DFT results

Li3 N1 O3 W1 (Pmn2_1) by DFT (r2SCAN) -> calculated band gap 4.78 eV